{"compound": "dissociative attachment process e + RhI3 → I + RhI2⁻ in the gas phase", "method": "r2SCAN-D4//ωB97X-D3(BJ)", "remark": "not checked against measurements; includes a large, rough spin-orbit shift; a ground state's spin is unsure", "minimum energy thermochemically required for the reaction at 0 K [eV]": -1.62}
{"compound": "wurtzite GaN alloyed with Ca and Sn at 16.7% and 16.7% of the cation sites, respectively", "system": "0 GPa, Ga32Ca8Sn8N48 quasirandom supercell, single configuration", "method": "r2SCAN+rVV10", "mean Bader charge on Ga atoms [e]": 1.64, "mean Bader charge on Ca atoms [e]": 1.45, "mean Bader charge on Sn atoms [e]": 2.00, "mean Bader charge on N atoms [e]": -1.67}
{"compound": "gas-phase reaction Ag(dmp) → Ag + dmp", "system": "dmp: 3-dimethylaminopropyl", "method": "a collision-limit estimate on ωB97M-V//PBE0-D3(BJ)", "remark": "not checked against measurements", "upper limit of log10 k∞ (k∞ in s⁻¹) at 200 °C": -2.6, "upper limit of log10 k∞ (k∞ in s⁻¹) at 300 °C": 0.9, "upper limit of log10 k∞ (k∞ in s⁻¹) at 400 °C": 3.3}
{"compound": "amorphous In-Ga-Zn oxide (In:Ga:Zn = 1:4:1)", "system": "O atom (neighbours Ga at 1.82 Å (which has 4 O), Ga at 1.93 Å (3 O), In at 2.18 Å (5 O); 3.2 Å from the defect) at an O vacancy (charge +1; the missing O was bonded to 1 In and 3 Ga; nearest metals Ga at 1.8 Å, Ga at 2.1 Å, Ga at 2.5 Å, In at 2.5 Å and Ga at 3.2 Å)", "method": "r2SCAN meta-GGA", "remark": "a learned potential made the glass; this form is never the stable one in HSE06", "atomic s spin population ρ_s in the PAW sphere [electrons]": 0.007, "p contribution to the atom's net spin in its projector augmented-wave (PAW) sphere [electrons]": 0.062}
{"compound": "tetragonal (P42/nmc) HfO2 with N on 3.12% of the anion sites and F on 3.12% of the anion sites", "system": "stress-free, Hf32O60N2F2 cell", "method": "r2SCAN+rVV10", "remark": "not checked against measurements; the tetragonal cell is distorted, and is tetragonal only on average", "⟨ε_∞⟩": 4.75}
{"compound": "adsorbed CH3NC(CH3)N on Cu(111)", "method": "rev-vdW-DF2", "remark": "this method missed its lab check", "ΔE_form with CH4, NH3 and H2 gases as the energy reference [eV]": 3.57}
{"compound": "wurtzite Al0.75Sc0.25N with 6.25% Zn on the cation sublattice compensated by V_N on 2.08% of N sites", "system": "0 GPa, Al33Sc12Zn3N47 quasirandom supercell, single configuration", "method": "DFT-LDA", "low-frequency dielectric constant for E ⊥ c, clamped cell": 9.56, "static dielectric constant along c at fixed strain": 12.29}
{"compound": "single P adatom on the Mo(110) surface", "method": "RPBE", "remark": "not checked against measurements", "E_ads (vs. isolated atom, negative = bound) [eV]": -5.375}
{"compound": "rutile GeO2", "space_group": "P4_2/mnm", "system": "S at the O position (S(O)), charge state 0, defect concentration 1×10²⁰ cm⁻³, orientational average", "method": "PBEsol (partly with r2SCAN force constants) + T-matrix and Boltzmann transport", "remark": "the same calculation in r2SCAN missed its lab check", "200 K lattice thermal conductivity [W m-1 K-1]": 56.5, "400 K lattice thermal conductivity [W m-1 K-1]": 26.7, "600 K lattice thermal conductivity [W m-1 K-1]": 17.6}
{"compound": "Si(110):Cl", "system": "reaction GeCl2(g) + Cl* → GeCl3* (insertion in a surface bond) at a surface Si atom, slab model with a 1.25 nm² lateral cell", "method": "r2SCAN+rVV10", "remark": "not checked against measurements; includes the strain of a crowded layer", "transition-state energy relative to the adsorbed state [eV]": 1.92, "TS energy vs. separated reactants [eV]": 1.51, "reverse barrier [eV]": 1.31, "energetic span δE, max(E_j − E_i) with state j after state i [eV]": 1.92}
{"compound": "vapor-phase AlF3(C2H4) splitting into neutral AlF3 and C2H4 fragments", "method": "ωB97M-V//ωB97X-D3(BJ)", "remark": "not checked against measurements", "dissociation energy at 0 K [eV]": 0.72}
{"compound": "amorphous InGaZnO4 with a low mass density of 5.53 g cm⁻³", "system": "O atom (bonded to 1 In, 1 Ga and 1 Zn; 3.40 Å from the defect) at an O vacancy (charge 0; the missing O was bonded to 2 In, 1 Ga and 1 Zn; nearest metals Ga at 1.4 Å, Zn at 1.6 Å, In at 2.5 Å, In at 2.9 Å and Ga at 3.1 Å)", "method": "r2SCAN meta-GGA", "remark": "such values missed their lab check; a learned potential made the glass", "¹⁷O NMR quadrupolar coupling parameter C_Q [MHz]": 5.72, "η (EFG)": 0.22}
{"compound": "a-InGaZnO (In:Ga:Zn = 1:3:6)", "system": "Zn atom (bonded to 4 O at 1.86 to 2.46 Å), quenched sample no. 4, free of defects", "method": "LAK on r2SCAN geometries", "remark": "such values missed their lab check; a learned potential made the glass", "⁶⁷Zn NQCC (C_Q) [MHz]": -39.0}
{"compound": "amorphous Al2O3 surface with OH at an areal density of 7.2 nm⁻²", "system": "Si atom (bonded to O and 3 C) of intact adsorbed SiMe3(OMe), at a coverage of 0.90/nm²", "method": "r2SCAN on r2SCAN+rVV10 geometries", "remark": "one small patch, and a learned potential made the glass; the surface is metastable, as it has a lower form", "ground-state partial charge on Si from Bader analysis [e]": 2.89, "final-state partial charge on Si from Bader analysis, including the charge of the core hole [e]": 2.10, "increase in the adsorbate's Bader electron population with the core hole (an overestimate of the charge transfer)": 0.08}
{"compound": "regular-density glassy SiO2 (structure created by bond switching)", "system": "one H2O molecule, static structure, most stable location in one simulation box, center-to-nearest-atom distance in undisturbed glass: 2.62 Å, shortest contact: H···O 2.00 Å", "method": "r2SCAN+rVV10", "remark": "the glass is a bond-switching model", "highest harmonic frequency of the guest (host atoms fixed) [cm⁻¹]": 3800, "harmonic vibrational frequency of the guest's 2nd highest mode with the glass atoms frozen [cm⁻¹]": 3710, "3rd highest harmonic frequency from the guest-only partial Hessian [cm⁻¹]": 1610, "harmonic vibrational frequency of the guest's 4th highest mode with the glass atoms frozen [cm⁻¹]": 450, "harmonic vibrational frequency of the guest's 5th highest mode with the glass atoms frozen [cm⁻¹]": 430, "harmonic vibrational frequency of the guest's 6th highest mode with the glass atoms frozen [cm⁻¹]": 340}
{"compound": "a shorted capacitor of tetragonal (P4mm) BaTiO3 (001) between LaO-ended LaNiO3(001) electrodes", "system": "17 cation planes thick, ending in TiO2, cubic perovskite LaNiO3 strained to fit the film, abrupt single-domain model", "method": "r2SCAN+rVV10", "remark": "the same calculation in HSE06 missed its lab check; carriers spilled into the film in r2SCAN+rVV10, so barriers and fields reflect a pinned band edge, not the interface", "electron injection barrier at the electrode from which the polarization points away [eV]": 0.39, "φ_Bn at the interface where P points from the film into the electrode [eV]": -0.31, "hole Schottky barrier height with polarization pointing away from the interface [eV]": 1.81, "hole Schottky barrier height with polarization pointing toward the interface [eV]": 2.52}